Simulation summary

formula, symmetry, case, method, substitutional energy [eV]
Hf6PtSe2, P31m, "S substituting for Se, 1 in 12", DFT-PBEsol, -0.3
Ti5Co2, #2, "titanium-site scandium (12-fold site), 1 in 20", PET-OMAD-S (machine-learned potential), 0.4